| crystal | system | theory | remark | electronic density of states near the Fermi level (within about 0.4 eV) [states/eV per atom] |
|---|---|---|---|---|
| L12 Pt₃Ti | Co replacing Ti, sublattice concentration 1/8 | HSE06 | doubtful | 0.238 |